First-principles data

According to r2SCAN+rVV10, an N atom (in C7H11HfN; bonded to 2 C and Hf, and to Hf of the surface) of the adsorbed product of the step O-H* + O-Hf(C5H5)(NMe2)2* → (O)2Hf(C5H5)(NMe2)* + HNMe2 (earlier: HfCp(NMe2)3 binds at O-H and loses NMe2 as HNMe2) on (001)-oriented monoclinic HfO2 after surface hydroxylation (7.6 × 10¹⁴ OH/cm² in bridging sites) (surface coverage 0.95 nm⁻²) (remark: the product may have lower forms) has a minimum N–C bond length of 1.46 Å, a longest N–C bond length of 1.48 Å, a N-Hf bond distance of 2.24 Å, a length of the N-Hf bond to the substrate of 2.37 Å and a height z (z = 0 at the top heavy atom of the adsorbate-free surface) of 1.2 Å.
According to r2SCAN+rVV10, an N atom (in C8H24N4Ta; bonded to 2 C and Ta, and to Ge of the surface) of the adsorbed product of the step Ta(NMe2)5 → Ta(NMe2)4* + NMe2* on bare Ge(100) slab with p(2×2) dimer buckling (surface coverage 0.78 nm⁻²) (remark: the product may have lower forms) has a minimum N–C bond length of 1.47 Å, a longest N–C bond length of 1.48 Å, a N-Ta bond distance of 2.14 Å, a length of the N-Ge bond to the substrate of 2.11 Å and a height z (z = 0 at the top heavy atom of the adsorbate-free surface) of 1.3 Å.
According to r2SCAN+rVV10, an N atom (in C8H24N4Ta; bonded to 2 C and Ta; one of 4 alike) of the adsorbed product of the step O-H* + Ta(NMe2)5 → O-Ta(NMe2)4* + HNMe2 on hydroxylated wurtzite ZnO(10-10) (OH_t 3.0 nm⁻², OH_br 3.0 nm⁻², H2O 3.0 nm⁻²) (surface coverage 0.75 nm⁻²) (remark: the product may have lower forms) has a minimum N–C bond length of 1.44 Å, a longest N–C bond length of 1.45 Å, a N-Ta bond distance of 2.03 Å and a height z (z = 0 at the top heavy atom of the adsorbate-free surface) of 2.4 Å.
At the r2SCAN+rVV10 level, an N atom (bonded to 2 C and Hf; one of 2 alike) of intact adsorbed Hf(NEtMe)4 on Ru(0001) slab with an ordered (2×2) overlayer of O adatoms in threefold hcp positions (¼ monolayer) (surface coverage 0.57 nm⁻²) shows a minimum N–C bond length of 1.44 Å, a longest N–C bond length of 1.46 Å, a N-Hf bond distance of 2.03 Å and a height z (z = 0 at the top heavy atom of the adsorbate-free surface) of 2.7 Å.
According to r2SCAN+rVV10, an N atom (in C12H30N3Ti; bonded to 2 C and Ti; one of 3 alike) of the adsorbed product of the step O-H* + Ti(NEt2)4 → O-Ti(NEt2)3* + HNEt2 on TiO2(001) (anatase, hydroxylated, terminal OH at 4.7 nm⁻²) (surface coverage 0.78 nm⁻²) (remark: the real surface's full reconstruction is left out; the product may have lower forms) has a minimum N–C bond length of 1.45 Å, a longest N–C bond length of 1.47 Å, a N-Ti bond distance of 1.89 Å and a height z (z = 0 at the top heavy atom of the adsorbate-free surface) of 3.0 Å.